Calculated properties

Q: What does DFT (r2SCAN) give for Bi$_{2}$YNaO$_{6}$ in R3 (remark: without LO-TO splitting)?
A: The highest-frequency Γ mode without LO–TO splitting is 546 cm^-1.

Q: What does r2SCAN+D3(BJ)-ATM give for AgKBr$_{2}$ in P4/nmm (remark: without LO-TO splitting)?
A: The highest-frequency Γ mode without LO–TO splitting is 175 cm^-1.

Q: What does SevenNet-l3i5+D3(BJ) (machine-learned potential) give for Na2TeF6 in P-31m (remark: without LO-TO splitting)?
A: The highest-frequency Γ mode without LO–TO splitting is 484 cm^-1.

Task: estimate the DFT (r2SCAN) result for Ni$_{2}$Ir$_{3}$ in C2/m (remark: without LO-TO splitting).
Answer: highest-frequency Γ mode without LO–TO splitting 240 cm^-1

Q: What does DFT (PBEsol) give for Na3SeO4F in P-43m (remark: without LO-TO splitting)?
A: The highest-frequency Γ mode without LO–TO splitting is 845 cm^-1.

Task: estimate the DFT (LDA) result for PbAgO2 in P4/mmm (remark: without LO-TO splitting).
Answer: highest-frequency Γ mode without LO–TO splitting 569 cm^-1

Task: estimate the hybrid DFT (HSE06) result for Ca$_{4}$Sr$_{2}$TeSe$_{5}$ in C2 (under +2.25% shear between [100] and [010]) (remark: without LO-TO splitting).
Answer: highest-frequency Γ mode without LO–TO splitting 227 cm^-1

Task: estimate the DFT (PBEsol) result for ordered Mg$_{0.5}$Zn$_{0.5}$O in P4/nmm (at 3 gigapascals) (remark: without LO-TO splitting).
Answer: highest-frequency Γ mode without LO–TO splitting 576 cm^-1

Q: What does hybrid DFT (HSE06) give for NiIr$_{2}$ in P$\bar{3}$m1 (remark: without LO-TO splitting)?
A: The highest-frequency Γ mode without LO–TO splitting is 262 cm^-1.

Q: What does MACE-MPA-0 (machine-learned potential) give for ZnAgCuSiSTe$_{3}$ in P1 (under biaxial strain of -1.6% in the (001) plane) (remark: without LO-TO splitting)?
A: The highest-frequency Γ mode without LO–TO splitting is 384 cm^-1.

Task: estimate the DFT (PBEsol) result for Nb$_{4}$N$_{5}$ in I4/m (+1.6% equibiaxial strain in (001), other strain components zero) (remark: without LO-TO splitting).
Answer: highest-frequency Γ mode without LO–TO splitting 629 cm^-1

Q: What does rVV10 give for As$_{2}$SSe$_{2}$ in R$\bar{3}$m (under biaxial strain of -1.5% in the (0001) plane) (remark: without LO-TO splitting)?
A: The highest-frequency Γ mode without LO–TO splitting is 254 cm^-1.

Q: What does r2SCAN+D3(BJ) give for AlAsSiSe in P3m1 (uniaxial strain ε = +1% along [11$\bar{2}$0]) (remark: without LO-TO splitting)?
A: The highest-frequency Γ mode without LO–TO splitting is 502 cm^-1.

Q: What does DFT (PBEsol) give for HfPtPd2 in P4/mmm (remark: without LO-TO splitting)?
A: The highest-frequency Γ mode without LO–TO splitting is 202 cm^-1.

Task: estimate the DFT (PBEsol) result for AlPt$_{5}$ in Cmmm (remark: without LO-TO splitting).
Answer: highest-frequency Γ mode without LO–TO splitting 253 cm^-1

Q: What does DFT (LDA) give for HgCs$_{2}$I in Cmcm (remark: without LO-TO splitting)?
A: The highest-frequency Γ mode without LO–TO splitting is 87 cm^-1.

Task: estimate the optB88-vdW result for Al$_{2}$CuLiS$_{4}$ in I$\bar{4}$ (remark: without LO-TO splitting).
Answer: highest-frequency Γ mode without LO–TO splitting 427 cm^-1

Task: estimate the MACE-MPA-0 (machine-learned potential) result for Cs2Sn2O3 in R-3m (remark: without LO-TO splitting).
Answer: highest-frequency Γ mode without LO–TO splitting 565 cm^-1

Q: What does PET-MAD-S 1.6 (machine-learned potential) give for Au$_{3}$Lu$_{2}$Ca in P4/mmm (remark: without LO-TO splitting)?
A: The highest-frequency Γ mode without LO–TO splitting is 184 cm^-1.

Task: estimate the SevenNet-0 (machine-learned potential) result for NbAlO$_{4}$ in Pnc2 (+2.4% axial strain along [100] at fixed cross-section) (remark: without LO-TO splitting).
Answer: highest-frequency Γ mode without LO–TO splitting 807 cm^-1

Task: estimate the DFT (PBEsol) result for Hf2VC2 in R-3m (remark: without LO-TO splitting).
Answer: highest-frequency Γ mode without LO–TO splitting 651 cm^-1

Q: What does PET-OMAD-S+D3(BJ) (machine-learned potential) give for RbMgCl3 in Pm-3m (remark: without LO-TO splitting)?
A: The highest-frequency Γ mode without LO–TO splitting is 309 cm^-1.

Q: What does DFT (r2SCAN) give for InPt$_{2}$Zn in Pmm2 (under biaxial strain of +0.5% in the (010) plane) (remark: without LO-TO splitting)?
A: The highest-frequency Γ mode without LO–TO splitting is 192 cm^-1.

Q: What does rVV10 give for NbSe$_{2}$Cl$_{2}$ in C2/m (remark: without LO-TO splitting)?
A: The highest-frequency Γ mode without LO–TO splitting is 328 cm^-1.